Computed values

Compound & Symmetry & Case & Method & Remark & Result \\
\hline
hydroxylated (-111) surface of monoclinic ZrO2, bearing 4.5 bridging OH groups per square nanometre & - & reaction O-Hf(NMe2)3* + H2O → O-Hf(NMe2)2(OH)* + HNMe2 (co-reactant's ligand exchange; following O-H* + Hf(NMe2)4 → O-Hf(NMe2)3* + HNMe2; the grafted Hf is bonded to two O of the surface), 1.33 nm² surface cell & rev-vdW-DF2//r2SCAN+rVV10 & r2SCAN+rVV10 missed its lab check on barriers; the barrier may be largely the molecule's release from another site & Ea from the adsorbed state 1.23 eV; apparent activation energy (TS relative to the separated reactants) 0.12 eV; reverse reaction barrier relative to the adsorbed product state 0.93 eV \\
bare bixbyite In2O3(111) surface & - & reaction InCl3* + PEt3(g) → InCl3(PEt3)* at a top In atom (originally bonded to 5 O), 1.78 nm² surface cell & r2SCAN+rVV10 & not checked against measurements; a state may be metastable; the last uptake includes an O atom's return to its site & energy change on ligand uptake -1.37 eV \\
aluminum(III) oxide (Al2O3) & R-3c & corundum structure, (01-12)[01-1-1] shear, all other stress components relaxed & HSE06 on r2SCAN geometries & the same calculation in r2SCAN missed its lab check & estimated ideal shear strength (ISS) at the peak strain from r2SCAN 38.1 GPa \\
the gas-phase ion-pair formation e⁻ + MoOS2 → MoOS⁺ + S⁻ + e⁻ & - & - & CCSD(T)//ωB97X-D3(BJ) & not checked against measurements; some of this molecule's thresholds have a large triples correction; spin-contaminated & thermochemical threshold at 0 K 10.46 eV \\
O(ads) on MoSi2(112) (tetragonal, Si termination, Si precoverage 16.9 nm⁻²) & - & surface cell area 1.24 nm² & rev-vdW-DF2 & the surface itself rearranges; the layer rearranges into a lower form than its reference & adsorbate net charge from Bader charge analysis -1.62 e; change in work function due to adsorption 0.05 eV; largest harmonic frequency of the adsorbed species 677 cm⁻¹ \\
amorphous In-Ga-Zn-O (In:Ga:Zn = 4:1:1) & - & In atom (bonded to 5 O; 2.26 Å from the defect) at interstitial H (charge +1; as a hydroxyl; nearest metals In at 2.3 Å, In at 2.6 Å, Zn at 2.6 Å, In at 2.6 Å and In at 2.8 Å) & DFT (r2SCAN) & not checked against measurements; a learned potential made the glass; without the cell's charged background, about 0.2 eV higher per unit of positive charge; with the core hole its sign may differ & initial-state In 1s binding energy relative to the average for indium in the defect-free film 0.20 eV; In 1s binding energy shift in the initial-state approximation, relative to the same atom without the defect 0.37 eV \\
O solute in an interstitial site of the asymmetric Σ17 (61.9°) (1 -5 5)/(-7 -1 1) grain boundary of bcc Mo & - & site no. 32 of 60 in order of increasing energy from a machine-learning potential, 0.71 solutes per nm² & DFT (r2SCAN) & - & shortest O-Mo contact 2.01 angstrom; Q_Bader of solute O -1.29 e; Voronoi cell volume of the O solute 9.7 Å3 \\
otherwise clean Si(001)-(2×1) surface & - & reaction SiH3* → SiH2* + H* (decomposition of an adsorbed fragment; the group's H moves to a surface Si atom that is three or more bonds from its site, and its Si atom bonds to a surface Ge atom that is bonded to its site) at the two atoms of one dimer (Si-SiH3 and Ge-H), 2.36 nm² surface cell & transition-state theory on HSE06-D3(BJ)//r2SCAN+rVV10 & r2SCAN+rVV10 missed its lab check on barriers; a bare dimer is flat rather than buckled in some state; a lower path may exist; a spin crossing wasn't calculated; a structure isn't fully relaxed; its electronic state is in doubt & lg(k/s⁻¹) at 400 °C 4.9; lg(k/s⁻¹) at 600 °C 6.6; lg(k/s⁻¹) at 800 °C 7.7; lg(k/s⁻¹) at 1000 °C 8.5 \\
amorphous InGaZnO4 generated with a cooling rate of 270 K/ps & - & O atom (bonded to 1 Ga and 2 Zn; 3.31 Å from the defect) at an O vacancy (charge +2; the missing O was bonded to 1 Ga and 2 Zn; nearest metals Ga at 2.0 Å, Ga at 3.0 Å, Zn at 3.0 Å, Zn at 3.0 Å and Ga at 3.1 Å) & HSE06 on r2SCAN geometries & such values missed their lab check; a learned potential made the glass; includes a lasting rearrangement of the glass & nuclear quadrupole coupling constant C_Q of ¹⁷O 5.98 MHz \\
4H-carborundum & - & nitrogen-nitrogen pair (N(i)–N(C)), 4H polytype, charge +1, spin 1/2, on the quasi-cubic site of C, about Cs symmetry, nucleus: Si with 2 N at 1.67 to 1.85 Å and 2 C at 1.86 Å, 2.45 Å from the atom with the most spin & DD-PBE0 on HSE06 geometries & - & spin-up minus spin-down electron count in the atom's Voronoi cell 0.031 electrons \\
Si(100)(2×1)-Cl, one Cl atop each dimer atom & - & etch step (*Si)2(*SiCl)GeCl → the surface without it + GeCl2(g) (GeCl2 leaving, with its neighbour's Cl; Ge in place of the reacting Si atom), 1.18 nm² surface cell & HSE06-D3(BJ)//r2SCAN+rVV10 & r2SCAN+rVV10 missed its lab check on barriers; a spin crossing wasn't calculated; for the first to leave a perfect terrace; the products lie above the transition state; the saddle covers only part of the step & energy barrier 3.53 eV \\
gas-phase ion-pair formation e⁻ + Hf(OEt)3 → Hf(OEt)2⁺ + OEt⁻ + e⁻ & - & - & PBE0-D3(BJ)//ωB97X-D3(BJ) & not checked against measurements & thermochemical threshold at 0 K 9.27 eV \\
gas-phase dissociative electron attachment e⁻ + SiCl3(dmae) → SiCl3⁻ + dmae & - & dmae: 2-dimethylaminoethoxo & B2GP-PLYP-D3(BJ)//ωB97X-D3(BJ) & not checked against measurements & thermochemical threshold at 0 K 2.30 eV \\
otherwise clean Si(001)-2×1, with one As atom just under the site & - & reaction H* + H* → H2(g) (recombinative desorption) at neighbouring atoms of two dimers in one row (Si-H and Si-H), 2.36 nm² cell & transition-state theory on RPBE//r2SCAN+rVV10 & r2SCAN+rVV10 missed its lab check on barriers; a bare dimer is flat rather than buckled in some state; its electronic state is in doubt; the path was followed in a higher electronic state & lg(k/s⁻¹) at 400 °C -3.4; lg(k/s⁻¹) at 600 °C 0.6; lg(k/s⁻¹) at 800 °C 3.1; lg(k/s⁻¹) at 1000 °C 4.9 \\
hydroxylated (0001) surface of wurtzite-type ZnO, bearing 5.6 bridging OH groups per square nanometre & - & reaction O-H* + In(NMe2)3 → O-In(NMe2)2* + HNMe2 (first ligand exchange), 1.08 nm² surface cell & transition-state theory on rev-vdW-DF2//r2SCAN+rVV10 & r2SCAN+rVV10 missed its lab check on barriers; the polar slab has an unscreened field; the products lie above the transition state & log₁₀ of the first-order rate constant for reaction from the adsorbed state, in s⁻¹, at 100 °C 9.7; log₁₀ of the first-order rate constant for reaction from the adsorbed state, in s⁻¹, at 200 °C 10.4; log₁₀ of the first-order rate constant for reaction from the adsorbed state, in s⁻¹, at 300 °C 10.9; log₁₀ of the first-order rate constant for reaction from the adsorbed state, in s⁻¹, at 400 °C 11.2 \\
hydrogen interstitial defect in amorphous In-Ga-Zn oxide of metal composition In:Ga:Zn = 5:1:6 & - & number of atoms: 162, sample index: 1 & HISS + transition-state theory with r2SCAN prefactors & a learned potential made the glass; the activation energy is too high, to judge by measurements; the highest saddle's energy is only estimated & log10 diffusion coefficient (cm²/s) of the defect with charge +1 at T = 100 °C -16.0; log10 diffusion coefficient (cm²/s) of the defect with charge +1 at T = 200 °C -12.9; log10 diffusion coefficient (cm²/s) of the defect with charge +1 at T = 300 °C -10.9; log10 diffusion coefficient (cm²/s) of the defect with charge +1 at T = 400 °C -9.5 \\